the aqueous oxidation of the Ge-H bond of Ge(SiH3)2(OH)-H (a cluster model of SiGe) by peracetic acid (3 further explicit waters, etchant at 1 mol/L, one-step oxidation) was studied in ωB97M-V/SMD//B3LYP-D4 (remark: this method missed its lab check), where its Gibbs free energy of the reactant complex relative to the separated reactants at 25 °C equals 20.5 kJ mol⁻¹ and its Gibbs free energy of the product complex relative to the separated reactants at 25 °C equals -364.6 kJ mol⁻¹.
Within r2SCAN-D4/SMD//B3LYP-D4, the aqueous cleavage of the Si-F bond of SiF3-F by H3PO4 (3 further explicit waters, etchant at 1 mol/L, associative path) (remark: this method missed its lab check) is found to have a Gibbs free energy of the reactant complex relative to the separated reactants at 25 °C of 26.2 kJ mol⁻¹, a relative Gibbs energy of TS1 (Si-O bond forming and H transfer, 25 °C, separated reactants taken as zero) of 32.8 kJ mol⁻¹, a ΔG(INT1, adduct) at 25 °C relative to separated reactants of -16.1 kJ mol⁻¹, a Gibbs free energy of TS2 (Si–O bond formation) relative to the separated reactants at 25 °C of 1.6 kJ mol⁻¹, a free energy of intermediate 2 (an adduct) with respect to the isolated reactants at 25 °C of -21.7 kJ mol⁻¹ and a Gibbs free energy of TS3 (Si-F bond cleavage and H transfer) relative to the separated reactants at 25 °C of 33.6 kJ mol⁻¹.
aqueous-phase scission of the silicon–oxygen bond in Si(OSiH$_{3}$)(OH)$_{2}$-OSiH$_{3}$ (a molecular model for SiO$_{2}$) by the H$_{2}$F$_{3}$⁻ ion (associative attack at 1 molar etchant, with 3 more water molecules included explicitly) was studied in ωB97M-V/SMD//B3LYP-D4 (remark: this method missed its lab check), where its Gibbs free energy of the reactant complex relative to the separated reactants at 25 °C equals 11.0 kJ mol⁻¹, its ΔG‡(TS1) vs. separated reactants (Si–F formation, 25 °C) equals 48.3 kJ mol⁻¹, its free energy of the adduct intermediate relative to the isolated reactants at 25 °C equals 30.0 kJ mol⁻¹, its G$_{rel}$ of the second TS (Si–O bond rupture with 2 H transfers, 25 °C, isolated reactants = 0) equals 37.6 kJ mol⁻¹ and its Gibbs free energy of the product complex relative to the separated reactants at 25 °C equals 12.8 kJ mol⁻¹.
Ge-H bond oxidation by aqueous HO$_{2}$⁻ (SiGe cluster model GeH$_{2}$(SiH$_{3}$)-H) (microsolvated by 3 additional waters, 1 mol/L etchant, concerted oxidation) was studied in r2SCAN-D4/SMD//B3LYP-D4 (remark: this method missed its lab check), where its Gibbs free energy of the reactant complex relative to the separated reactants at 25 °C equals 30.7 kJ mol⁻¹, its transition-state free energy relative to infinitely separated reactants at 25 °C (Ge–O and H–O bonds form as Ge–H and O–O bonds break) equals 81.8 kJ mol⁻¹ and its Gibbs free energy of the product complex relative to the separated reactants at 25 °C equals -335.1 kJ mol⁻¹.
Within r2SCAN-D4/SMD//B3LYP-D4, the aqueous cleavage of the Si-F bond of Si(OSiH3)(OH)2-F (a cluster model of fluorinated SiO2) by acid hydrolysis with H3O⁺ (associative attack at 1 molar etchant, with 3 more water molecules included explicitly) (remark: this method missed its lab check; probably too high, as the hydronium must stay beside the bond) is found to have a Gibbs free energy of the reactant complex relative to the separated reactants at 25 °C of 27.0 kJ mol⁻¹, a ΔG‡(TS1) vs. separated reactants (Si–O formation, 25 °C) of 64.4 kJ mol⁻¹, a ΔG(INT1, adduct) at 25 °C relative to separated reactants of 58.8 kJ mol⁻¹, a relative free energy of the second transition structure (H transfer) at 25 °C, with the sum of the isolated reactants set to zero of 73.7 kJ mol⁻¹, a free energy of intermediate 2 (an adduct) with respect to the isolated reactants at 25 °C of 70.6 kJ mol⁻¹ and a Gibbs free energy of TS3 (Si-F bond cleavage and H transfer) relative to the separated reactants at 25 °C of 92.9 kJ mol⁻¹.
Within LC-ωPBE-D3(BJ)/SMD//B3LYP-D4, the aqueous cleavage of the Si-O bond of SiF3-OSi(OH)2F (a cluster model of SiO2) by acid hydrolysis with H3O⁺ (3 further explicit waters, etchant at 1 mol/L, associative path) (remark: this method missed its lab check; probably too high, as the hydronium must stay beside the bond) is found to have a Gibbs free energy of the reactant complex relative to the separated reactants at 25 °C of 34.5 kJ mol⁻¹, a relative Gibbs energy of TS1 (Si-O bond forming and H transfer, 25 °C, separated reactants taken as zero) of 57.3 kJ mol⁻¹, a ΔG(INT1, adduct) at 25 °C relative to separated reactants of 40.3 kJ mol⁻¹, a relative Gibbs energy of TS2 (2 H transfers, 25 °C, separated reactants = 0) of 55.1 kJ mol⁻¹, a free energy of intermediate 2 (an adduct) with respect to the isolated reactants at 25 °C of 54.8 kJ mol⁻¹ and a Gibbs free energy change for forming the third intermediate (adduct) from the isolated reactants at 25 °C of 66.4 kJ mol⁻¹.
Si–O bond cleavage in the low-k organosilicate cluster model Si(CH$_{3}$)(OH)$_{2}$–OSiH$_{3}$ by HF$_{2}$⁻ with NH$_{4}$⁺ in aqueous solution (1 M pre-complexed etchant, +3 explicit H2O, associative route) was studied in PBE0-D3(BJ)/SMD//B3LYP-D4 (remark: this method missed its lab check), where its Gibbs free energy of the reactant complex relative to the separated reactants at 25 °C equals 12.8 kJ mol⁻¹, its ΔG‡(TS1) vs. separated reactants (Si–F formation, 25 °C) equals 70.1 kJ mol⁻¹, its free energy of the adduct intermediate relative to the isolated reactants at 25 °C equals 50.6 kJ mol⁻¹, its Gibbs free energy of TS2 (Si–O bond cleavage with H transfer) relative to the separated reactants at 25 °C equals 64.0 kJ mol⁻¹ and its Gibbs free energy of the product complex relative to the separated reactants at 25 °C equals 3.7 kJ mol⁻¹.
Within ωB97M-V/SMD//B3LYP-D4, Si-H scission by H2O (aq., SiH(GeH$_{3}$)$_{2}$-H cluster for SiGe) (microsolvated by 3 additional waters, in pure water, direct adduct-free channel) (remark: this method missed its lab check) is found to have a Gibbs free energy of the reactant complex relative to the separated reactants at 25 °C of 19.3 kJ mol⁻¹, a transition-state Gibbs energy with respect to the separated reactants at 25 °C (Si-O bond forming, Si-H bond breaking, 4 hydrogen transfers) of 132.7 kJ mol⁻¹ and a Gibbs free energy of the product complex relative to the separated reactants at 25 °C of -29.4 kJ mol⁻¹.
Within ωB97M-V/C-PCM//B3LYP-D4, Ge–O bond scission in GeH$_{2}$(SiH$_{3}$)-OH, a molecular model of SiGe, via acidic hydrolysis with H$_{3}$O⁺ in water (associative attack at 1 molar etchant, with 3 more water molecules included explicitly) (remark: this method missed its lab check) is found to have a Gibbs free energy of the reactant complex relative to the separated reactants at 25 °C of 22.7 kJ mol⁻¹, a relative Gibbs energy of TS1 (Ge-O bond forming and H transfer, 25 °C, separated reactants taken as zero) of 32.3 kJ mol⁻¹, a free energy of the adduct intermediate relative to the isolated reactants at 25 °C of 17.1 kJ mol⁻¹ and a Gibbs free energy of the product complex relative to the separated reactants at 25 °C of 22.7 kJ mol⁻¹.
Within ωB97M-V/C-PCM//B3LYP-D4, the oxidation of the Ge–Si bond in Ge(OSiH$_{3}$)$_{3}$-SiH$_{3}$ (a cluster model of native-oxide-covered SiGe) by aqueous H$_{2}$O$_{2}$ (3 additional explicit water molecules, 1 M etchant, stepwise oxidation) (remark: this method missed its lab check) is found to have a Gibbs free energy of the reactant complex relative to the separated reactants at 25 °C of 28.3 kJ mol⁻¹, a Gibbs free energy of the first intermediate (bond intact) relative to the separated reactants at 25 °C of 78.2 kJ mol⁻¹, a G$_{rel}$(TS2) at 25 °C (Ge–Si bond rupture, isolated reactants = 0) of 87.5 kJ mol⁻¹, a G$_{IM2}$ − ΣG(isolated reactants) at 25 °C (bond-cleaved intermediate with the vacated site unoccupied) of 6.8 kJ mol⁻¹, a Gibbs energy of the third transition state relative to the separated reactants (Ge-O forms, O-O breaks and H transfer, 25 °C) of 58.5 kJ/mol and a Gibbs free energy of the product complex relative to the separated reactants at 25 °C of -417.1 kJ mol⁻¹.
Within PBE0-D3(BJ)/SMD//B3LYP-D4, the aqueous cleavage of the Ge-O bond of GeH(GeH3)2-OH (a cluster model of germanium) by HF with H3O⁺ (1 M pre-complexed etchant, +3 explicit H2O, associative route) (remark: this method missed its lab check) is found to have a Gibbs free energy of the reactant complex relative to the separated reactants at 25 °C of 6.8 kJ mol⁻¹, a free energy of the adduct intermediate relative to the isolated reactants at 25 °C of 12.7 kJ mol⁻¹ and a Gibbs free energy of the product complex relative to the separated reactants at 25 °C of -3.0 kJ mol⁻¹.
Within LC-ωPBE-D3(BJ)/SMD//B3LYP-D4, acid hydrolysis of the Si–N bond of Si(OH)$_{2}$-NH in the Si(OH)$_{2}$NH(SiH$_{2}$NH)$_{3}$ ring (silicon nitride cluster model) with H$_{3}$O⁺ in aqueous solution (associative attack at 1 molar etchant, with 3 more water molecules included explicitly) (remark: this method missed its lab check) is found to have a Gibbs free energy of the reactant complex relative to the separated reactants at 25 °C of 21.0 kJ mol⁻¹, a ΔG‡(TS1) vs. separated reactants (Si–O formation, 25 °C) of 41.9 kJ mol⁻¹, a ΔG(INT1, adduct) at 25 °C relative to separated reactants of 35.7 kJ mol⁻¹, a free energy of intermediate 2 (an adduct) with respect to the isolated reactants at 25 °C of 39.5 kJ mol⁻¹ and a Gibbs free energy of the product complex relative to the separated reactants at 25 °C of -26.8 kJ mol⁻¹.
the wet-etch step in which HF in water breaks the Si-Cl bond of Si(OH)$_{3}$-Cl (microsolvated by 3 additional H2O, c(etchant) = 1 mol/L, direct path without an adduct) was studied in DLPNO-CCSD(T)/CBS//B3LYP-D4 plus ωB97M-V/SMD solvation (remark: this method missed its lab check), where its Gibbs free energy of the reactant complex relative to the separated reactants at 25 °C equals 22.5 kJ mol⁻¹, its Gibbs energy at 25 °C of the activated complex (formation of Si–F, rupture of Si–Cl, 2 hydrogen transfers) taking the separated reactants as zero equals 54.1 kJ mol⁻¹ and its Gibbs free energy of the product complex relative to the separated reactants at 25 °C equals -29.9 kJ mol⁻¹.
Within PBE0-D3(BJ)/SMD//B3LYP-D4, the Si–C bond-breaking reaction of SiF$_{3}$-CH(SiH$_{3}$)$_{2}$ (a cluster modeling SiC or SiCO) with OH⁻ in water (associative attack at 1 molar etchant, with 3 more water molecules included explicitly) (remark: this method missed its lab check) is found to have a Gibbs free energy of the reactant complex relative to the separated reactants at 25 °C of 33.7 kJ mol⁻¹, a ΔG(INT1, adduct) at 25 °C relative to separated reactants of -54.8 kJ mol⁻¹, a Gibbs energy of the second transition state relative to the separated reactants (Si-C breaks, 25 °C) of 66.5 kJ/mol, a second-intermediate free energy referenced to the free reactants (bond broken, entering group bonded to the centre, 25 °C) of 39.3 kJ mol⁻¹ and a Gibbs free energy of the product complex relative to the separated reactants at 25 °C of -129.9 kJ mol⁻¹.
the aqueous cleavage of the Si-Si bond of Si(OSiH3)3-SiH3 (a cluster model of silicon under its native oxide) by F⁻ (associative attack at 1 molar etchant, with 3 more water molecules included explicitly) was studied in PBE0-D3(BJ)/SMD//B3LYP-D4 (remark: this method missed its lab check), where its Gibbs free energy of the reactant complex relative to the separated reactants at 25 °C equals 46.3 kJ mol⁻¹, its ΔG(INT1, adduct) at 25 °C relative to separated reactants equals 37.6 kJ mol⁻¹, its Gibbs free energy of TS2 (Si–Si bond cleavage) relative to the separated reactants at 25 °C equals 74.7 kJ mol⁻¹, its second-intermediate free energy referenced to the free reactants (bond broken, entering group bonded to the centre, 25 °C) equals 52.4 kJ mol⁻¹, its TS3 free energy referenced to the free reactants (H transfer, 25 °C) equals 69.0 kJ mol⁻¹ and its Gibbs free energy of the product complex relative to the separated reactants at 25 °C equals -56.6 kJ mol⁻¹.
In–N bond cleavage in In(OH)$_{2}$(H$_{2}$O)-NH$_{2}$ (a cluster model of InN) by HBr in aqueous solution (3 additional explicit water molecules, 1 M preassociated etchant, incoming ligand binds to the metal first) was studied in r2SCAN-D4/SMD//B3LYP-D4 (remark: this method missed its lab check; includes the metal's uptake of water; the metal may hold too few waters), where its Gibbs free energy of the reactant complex relative to the separated reactants at 25 °C equals -51.2 kJ mol⁻¹, its ΔG‡(TS1) vs. separated reactants (In–Br formation, 25 °C) equals -46.8 kJ mol⁻¹, its relative Gibbs energy ΔG of the intermediate (bond uncleaved, incoming non-water group bound to the metal, 25 °C, separated reactants as zero) equals -71.5 kJ mol⁻¹, its G$_{rel}$(TS2) at 25 °C (In–N bond rupture, isolated reactants = 0) equals -32.7 kJ mol⁻¹ and its Gibbs free energy of the product complex relative to the separated reactants at 25 °C equals -56.8 kJ mol⁻¹.